Computed values

formula & symmetry & case & functional & remark & result \\
\hline
Ca12Fe8Zr8Si3CO48 & I-4 & - & r2SCAN+U & - & shear modulus μ 65 GPa; E 167 GPa \\
orthorhombic PbS & Pnma & Cl(S) & a hydrogen-like model (on r2SCAN+rVV10's band mass) & a hydrogen-like estimate & donor ionisation energy (EC − ED) 0.00 eV; depth of the deepest CTL from the closest band edge 0.00 eV \\
cubic Cd2Ta2O7 & Fd-3m & Li(i) & a hydrogen-like model (on r2SCAN's band mass) & a hydrogen-like estimate & donor ionisation energy (EC − ED) 0.00 eV; depth of the deepest CTL from the closest band edge 0.00 eV \\
tetragonal Sr4InO5 & I4 & (001) surface plane & r2SCAN & - & surface energy per unit area 0.43 J m⁻² \\
hexagonal ScNi5 & P6/mmm & - & r2SCAN & - & net spin moment 0.32 μB per atom \\
LiIn7Si4F24 & P-43m & - & PBE0 & - & heat of formation -2.69 eV atom⁻¹ \\
monoclinic SrAlSiN3 & P2_1 & - & the study of doping limits (r2SCAN, against HSE06's band edges) & - & n-type doping limit (E_CBM − EF) 1.53 eV; Fermi-level limit for hole doping, measured upward from the top of the valence band 0.81 eV; minimum of the electron and hole doping limits 0.81 eV \\
tetragonal Fe4Pt5 & I4/mmm & (301) surface plane & RPBE & - & H adsorption energy (RPBE) -0.37 eV; S adsorption energy (RPBE) -1.54 eV; hydrogen adsorption energy minus sulfur adsorption energy calculated with the RPBE functional 1.17 eV \\
orthorhombic Zr3InN & Cmcm & dilute solid solution of copper & r2SCAN & - & Cu solution energy E_sol -0.06 eV; enthalpy of solution of Cu at saturation 0.52 eV; misfit volume of Cu -7.8 Å^3; heat of solution at saturation minus that from the element 0.58 eV \\
K3AuGe4 & Pmmn & - & HSE06 & - & calculated direct gap Eg^dir 1.33 eV \\
rhombohedral Zn2TeSe & R3m & (11-20) surface plane & HSE06, as a correction to r2SCAN+rVV10 & - & ionization energy of the lowest-energy surface (HSE06) 5.56 eV; E_vac − EC (HSE06) 3.98 eV \\
CuNbTe2 & P21/m & - & r2SCAN+rVV10 & - & heat of formation -0.41 eV atom⁻¹ \\